Simulation summary

When the gas-phase ligand-exchange TS for TiI₄ + TiCl₄ → TiClI₃ + TiCl₃I (singlet PES, step 1/2) is calculated with ωB97X-D3(BJ), the titanium–iodine distance for the bond that the reaction cleaves is 2.55 Å, the Ti–I Mayer BO (bond cleaved in the reaction) is 1.10, the titanium–chlorine distance for the bond that the reaction cleaves is 2.21 Å, the Ti–Cl Mayer BO (bond cleaved in the reaction) is 1.01, the d(Ti–Cl) for the bond formed by the reaction is 3.15 Å and the titanium-chlorine bond order from Mayer analysis for the bond that the reaction forms is 0.13.

We ran ωB97X-D3(BJ) on an intermediate in the gas-phase ligand-exchange reaction TiI₄ + BH₃ → TiHI₃ + BH₂I (in the singlet state, with the new bonds and those yet to be cleaved) and found that its titanium–iodine distance for the bond that the reaction cleaves is 2.79 Å, its Ti–I Mayer BO (bond cleaved in the reaction) is 0.59, its boron–hydrogen distance for the bond that the reaction cleaves is 1.25 Å, its B–H Mayer BO (bond cleaved in the reaction) is 0.69, its d(Ti–H) for the bond formed by the reaction is 1.95 Å and its titanium-hydrogen bond order from Mayer analysis for the bond that the reaction forms is 0.26.